Calculated properties

We ran hybrid DFT (HSE06) on Cr_Sn in cassiterite (SnO2) (charge +2, spin 1, about C2v symmetry, nucleus: O with 1 Cr at 1.88 Å and 2 Sn at 2.13 to 2.16 Å, 1.88 Å from the atom with the most spin, mean of 4 alike) (remark: the sign means little, as η is near 1) and found that its electric quadrupole interaction constant eQV_zz/h of O-17 is 4.14 MHz and its quadrupolar asymmetry parameter ηQ is 0.90.
We ran DFT (r2SCAN) on a Ga atom (bonded to 4 O; 3.16 Å from the defect) at an O vacancy (charge 0; the missing O was bonded to 2 Ga and 1 Zn; nearest metals Ga at 1.6 Å, Ga at 1.6 Å, Zn at 2.3 Å, Ga at 2.9 Å and Ga at 3.2 Å) in amorphous Ga-Zn mixed oxide with a molar Ga-to-Zn ratio of 5:1 (remark: such values missed their lab check; a learned potential made the glass) and found that its C_Q (e²qQ/h) of ⁷¹Ga is -11.0 MHz and its ηQ is 0.58.
When gaseous Cu(OH)(Me-amd) (name: (N,N'-dimethylacetamidinato)(hydroxo)copper) is calculated with binary-encounter-Bethe (BEB) theory on G0W0 levels//ωB97X-D3(BJ) (remark: not checked against measurements), the electron-impact ionization rate constant (Maxwellian EEDF, Te = 2 eV) is 5.9e-16 m³/s, the electron-impact ionization rate constant (Maxwellian EEDF, Te = 3 eV) is 4.1e-15 m³/s, the electron-impact ionization rate constant (Maxwellian EEDF, Te = 5 eV) is 2.5e-14 m³/s and the electron-impact ionization rate constant (Maxwellian EEDF, Te = 10 eV) is 1.3e-13 m³/s.
We ran HSE06-D3(BJ)//r2SCAN+rVV10 on a neutral N atom on As's site in clean GaAs(001)-c(4×4)β (1.28 nm² cell) (remark: r2SCAN+rVV10 missed its lab check) and found that its segregation energy from layer 8 to the surface layer, negative if favorable is 0.89 eV, its segregation energy from the eighth atomic layer to the second atomic layer (a fourfold site next to two anions) (negative if favourable) is 0.41 eV, its segregation energy from the eighth atomic layer to the second atomic layer (a threefold site next to one anion) (negative if favourable) is -0.22 eV, its segregation energy from the eighth atomic layer to the fourth atomic layer (negative if favourable) is -0.72 eV and its E_seg, L8 → L6 (negative if favorable) is 0.03 eV.
We ran BEEF-vdW on rev-vdW-DF2 geometries on an ordered monolayer of the alkyne C10H18 (R-C≡CH → RCC* + ½ H2, R = octyl) on bare Ta(110) (3.72 molecules per nm², 2 per cell) (remark: not checked against measurements) and found that its monolayer formation energy per molecule from the uncoated substrate and the vapor (negative values favorable) is -4.09 eV and its bare-substrate work function is 5.01 eV.
When a surface F atom (bonded to Si, and to Al of the adsorbate; level with the adsorbate-free surface's top heavy atom) beside intact adsorbed AlEt3 on F-covered Si(100)-p(2×1) with all dimers doubly occupied (one F per dimer Si) (coverage 0.85 per nm²) is calculated with PBEsol ΔSCF on r2SCAN+rVV10 geometries (remark: its lab check passed, but had no case like this; at best metastable, as a reacted form is lower), the F 1s core ionization energy (relative to the vacuum level of the surface with no adsorbate, calibrated using one experimental peak) is 692.30 eV.
When an O atom (bonded to 2 Al at 1.74 to 2.12 Å and 1 Hf at 1.99 Å; 0.5 Å into the amorphous Al2O3 from the interface) in a stack of amorphous Al2O3 with an amorphous HfO2 overlayer is calculated with HSE06 ΔSCF (remark: atoms' shifts narrowly missed their lab check; one small model of the interface), the O 1s core-level shift with respect to the mean binding energy in the a-Al2O3 interior is 0.13 eV.
When the reaction NiCp(NO)(g) + 3/2 chd(g) → Ni(s) + 3/2 C6H6(g) + CpH(g) + 1/2 N2(g) + H2O(g) (chd: 1,3-cyclohexadiene) is calculated with ωB97M(2) with measured sublimation enthalpies (remark: the same calculation in ωB97M-V missed its lab check), the reaction enthalpy ΔH at T = 298 K is -2.53 eV.
We ran RPBE on r2SCAN geometries on Cu-site Mo in amorphous Cu50Ta50 (mean over sites) (remark: not checked against measurements; a learned potential made the glass; only 1 site gave a value; sites were chosen for an easy hop of the host's atom) and found that its binding energy to a neighboring Cu vacancy (positive = attractive) is -0.12 eV.
We ran r2SCAN with a full core hole on an O atom (neighbours In at 2.01 Å (which has 6 O), In at 2.10 Å (5 O), In at 2.14 Å (6 O)) in amorphous In2O3 (defect-free, quenched sample 5, 1 eV broadening, energy scale calibrated to ZnO's measured peak) (remark: not checked against measurements; a learned potential made the glass) and found that its maximum cross-section σ_max of the 1st of 2 O K-edge absorption peaks is 0.95 Mb and its O K-edge absorption cross section at the 2nd of 2 peaks is 0.83 Mb.
When AlH3(N(CH3)3) adsorbed on Al-terminated θ-CuAl2(001) precovered with 2.2 Me-amd per nm² (1.83 nm² cell, Me-amd: N,N'-dimethylacetamidinate) is calculated with r2SCAN+rVV10//rev-vdW-DF2 (remark: the same calculation in rev-vdW-DF2 missed its lab check on clean surfaces; the layer has a lower arrangement that the search missed), the E_ads (negative if bound) is -1.28 eV.
We ran r2SCAN ΔSCF on r2SCAN+rVV10 geometries on a Si atom (in C4H12N2Si; bonded to H and 2 N, and to N of the surface) of the adsorbed product of the step N-SiH(NMe2)2* + H → N-SiH(NMe2)(NMeCH2)* + H2 (earlier: SiH(NMe2)3 binds at N-H and loses NMe2 as HNMe2) on NH2/NH-terminated β-Si3N4(0001) with 6.0 NH2 nm⁻² and 6.0 NH nm⁻² (coverage 0.67 per nm²) (remark: its lab check passed, but had no case like this; the product may have lower forms) and found that its Si 2p3/2 core ionization energy (relative to the vacuum level of the surface with no adsorbate, calibrated using one experimental peak) is 105.14 eV, its Si 2p3/2 binding energy shift relative to the substrate peak is 0.47 eV, its initial-state term of ΔEB(Si 2p3/2) relative to the substrate line is 0.08 eV and its final-state term of ΔEB(Si 2p3/2) relative to the substrate peak is 0.39 eV.